DFT results

TiNb₆In (space group Pm-3)
functional: AM05+SOC
electronic density of states near the Fermi level (within about 0.2 eV): 1.248 states/eV per atom

tin arsenide (space group P6₃/mmc), at the lattice parameters of AlAs
functional: M06-SX
electronic density of states near the Fermi level (within about 0.2 eV): 0.201 states/eV per atom
mean Fermi velocity ⟨vF⟩: 13.42 10⁵ m/s

WC-type HfS (space group P-6m2)
functional: r²SCAN+rVV10
electronic density of states near the Fermi level (within about 0.2 eV): 0.064 states/eV per atom

Ti₃Pd (space group Pm-3n)
functional: LDA
electronic density of states near the Fermi level (within about 0.2 eV): 1.294 states/eV per atom

Ta₂Mn (space group P2₁/m)
functional: r²SCAN
electronic density of states near the Fermi level (within about 0.2 eV): 0.832 states/eV per atom

CuSn3O4 (space group Amm2), on the lattice of CdSn3O4
functional: rVV10
electronic density of states near the Fermi level (within about 0.2 eV): 0.237 states/eV per atom

Lu₄CS₃ (space group I4/mmm)
functional: HSE
electronic density of states near the Fermi level (within about 0.2 eV): 0.231 states/eV per atom

Fe₃Al₂Ge (space group P-3m1), at the lattice parameters of Fe₃Al₂Si
functional: WC
electronic density of states near the Fermi level (within about 0.2 eV): 0.912 states/eV per atom
degree of spin polarisation around EF: -38.12 %
maximum spin magnetic moment on a single atom: 0.362 μ_B

MoCr₇ (space group I4/mmm), +2% biaxial strain in (001), no Poisson relaxation
functional: SCAN
electronic density of states near the Fermi level (within about 0.2 eV): 0.633 states/eV per atom

Y3C2 (space group P-3m1)
functional: GGA-PBEsol
electronic density of states near the Fermi level (within about 0.2 eV): 0.448 states/eV per atom
polarization-averaged intraband plasma energy: 2.225 eV
ab-plane unscreened plasma frequency: 2.626 eV
free-carrier plasma energy in the c direction: 1.030 eV
orientationally averaged ρλ figure of merit: 31.85 10⁻¹⁶ Ω m²
ρ0λ within the basal plane: 23.18 10⁻¹⁶ Ω m²

TiIr₅P (space group P4/mmm), at the lattice parameters of TiPt₅P
functional: LDA (VWN)
electronic density of states near the Fermi level (within about 0.2 eV): 0.593 states/eV per atom

Ca₂Li₃ (space group P-3m1)
functional: WC
electronic density of states near the Fermi level (within about 0.2 eV): 0.843 states/eV per atom
stiffness matrix element C11: 15.85 GPa
stiffness matrix element C12: 17.72 GPa
stiffness matrix element C13: 15.34 GPa
stiffness matrix element C33: 23.57 GPa
stiffness matrix element C44: 12.80 GPa